First-principles data

We ran GGA-PBEsol on Cl solute at the (20-21)[1-210] symmetrical tilt grain boundary in hcp Ru (one solute atom per 0.72 nm²) (remark: only its sign in r2SCAN was checked against measurements) and found that its effect of solute on work of separation, per solute atom, Rice-Wang (positive = cohesion-enhancing, negative = embrittling), without solute rearrangement to other surface sites is -3.72 eV.

When an O atom (bonded to 1 In and 3 Zn; 3.46 Å from the defect) at interstitial H (charge -1; as a hydroxyl; nearest metals Zn at 2.4 Å, In at 2.5 Å, Zn at 2.6 Å, Zn at 3.0 Å and In at 3.0 Å) in amorphous In-Ga-Zn-O (In:Ga:Zn = 2:1:2) is calculated with HSE06 on r²SCAN geometries (remark: such values missed their lab check; a learned potential made the glass; it may ionize in a larger cell; metals trap two of the electrons, and in HSE06 such forms are almost never as stable as charge +1; includes a lasting rearrangement of the glass), the C_Q(¹⁷O) is -1.82 MHz.

We ran r²SCAN on HSE06 geometries on a chromium-for-aluminum substitution in alpha-aluminum oxide (R-3c, No. 167) (charge +2, spin 1/2, about C1 symmetry, nucleus: O with 1 Cr at 1.78 Å and 3 Al at 1.92 to 2.16 Å, 1.78 Å from the atom with the most spin) and found that its quadrupolar coupling constant χ of oxygen-17 is -2.99 MHz and its atomic spin population (Voronoi partitioning) is -0.006 electrons.

We ran r²SCAN+rVV10 on rev-vdW-DF2 geometries on an ordered monolayer of the phosphonic acid C12H24F3O3P (R-PO(OH)2 → RPO3H* + H*, R = 12,12,12-trifluorododecyl, H* on a surface anion) on TiO2(101) (anatase, clean surface) (3.45 molecules per nm², 2 per cell) (remark: this kind of calculation missed its lab check; such changes were mostly too negative) and found that its WF shift vs. uncoated substrate (flat-band vacuum-level step) is 0.03 eV.